r²SCAN predicts that the palladium selenide PdSe (P4$_{2}$/mbc) has an elastic shear modulus of 25 GPa and an elastic modulus (E) of 68 GPa. r²SCAN predicts that Sr3BiO6 (R-3) has an elastic shear modulus of 26 GPa and an elastic modulus (E) of 71 GPa. r2SCAN+rVV10 gives PtTl$_{2}$ intermetallic (I4/mcm) an elastic shear modulus of 27 GPa and an elastic modulus (E) of 72 GPa. r2SCAN+rVV10 predicts that MgZn2Se3 (Cc) has an elastic shear modulus of 24 GPa and an elastic modulus (E) of 64 GPa. r²SCAN predicts that the hafnium zirconium oxide HfZr$_{3}$O (R$\bar{3}$) has an elastic shear modulus of 66 GPa and an elastic modulus (E) of 170 GPa. r2SCAN+U predicts that the nickel tin oxide NiSnO$_{3}$ (R3c) has an elastic shear modulus of 93 GPa and an elastic modulus (E) of 241 GPa. r2SCAN+rVV10 gives the silver palladium selenide AgPd$_{8}$Se$_{15}$ (R3) an elastic shear modulus of 21 GPa and an elastic modulus (E) of 59 GPa. r²SCAN predicts that SrAg intermetallic (Pnma) has an elastic shear modulus of 15 GPa and an elastic modulus (E) of 39 GPa. r2SCAN+U gives the calcium chromium molybdenum oxide Ca$_{16}$Cr$_{15}$MoO$_{48}$ (P$\bar{1}$) an elastic shear modulus of 105 GPa and an elastic modulus (E) of 265 GPa. r²SCAN gives L21 Ni$_{2}$ZrSn an elastic shear modulus of 54 GPa and an elastic modulus (E) of 147 GPa. r²SCAN predicts that ZrAl2 (Cmmm) has an elastic shear modulus of 84 GPa and an elastic modulus (E) of 200 GPa. r2SCAN+rVV10 gives Ba$_{2}$HoSbO$_{6}$ (Fm$\bar{3}$m) an elastic shear modulus of 93 GPa and an elastic modulus (E) of 232 GPa. r²SCAN predicts that Fe4TmB (No. 191) has an elastic shear modulus of 93 GPa and an elastic modulus (E) of 232 GPa. r2SCAN+rVV10 predicts that PSe (P2$_{1}$/c) has an elastic shear modulus of 8 GPa and an elastic modulus (E) of 19 GPa. r²SCAN gives PrPt2Zn4 (P42/mnm) an elastic shear modulus of 28 GPa and an elastic modulus (E) of 79 GPa. r²SCAN predicts that Mg$_{2}$SnSiP$_{4}$ (I$\bar{4}$) has an elastic shear modulus of 33 GPa and an elastic modulus (E) of 87 GPa. r²SCAN predicts that ScNbNi$_{6}$ intermetallic (P6$_{3}$/mmc) has an elastic shear modulus of 98 GPa and an elastic modulus (E) of 251 GPa. r²SCAN predicts that Pt$_{2}$SnSb$_{2}$Te (P2$_{1}$) has an elastic shear modulus of 49 GPa and an elastic modulus (E) of 128 GPa. r²SCAN gives the magnesium cobalt phosphide MgCo$_{6}$P$_{4}$ (P$\bar{6}$m2) an elastic shear modulus of 101 GPa and an elastic modulus (E) of 262 GPa. r²SCAN predicts that the rubidium palladium telluride RbPd$_{2}$Te$_{3}$ (R$\bar{3}$m) has an elastic shear modulus of 11 GPa and an elastic modulus (E) of 29 GPa. r2SCAN+rVV10 gives the lithium lanthanum rhenium oxide LiLa$_{2}$ReO$_{6}$ (P2$_{1}$/c) an elastic shear modulus of 52 GPa and an elastic modulus (E) of 136 GPa. r2SCAN+rVV10 gives the scandium aluminum oxide Sc$_{9}$Al$_{3}$O$_{2}$ (P$\bar{3}$m1) an elastic shear modulus of 59 GPa and an elastic modulus (E) of 145 GPa. r²SCAN gives Mg$_{4}$Al$_{3}$ intermetallic (P6/mmm) an elastic shear modulus of 24 GPa and an elastic modulus (E) of 63 GPa. r2SCAN+rVV10 predicts that CuPSe (Pnma) has an elastic shear modulus of 28 GPa and an elastic modulus (E) of 75 GPa.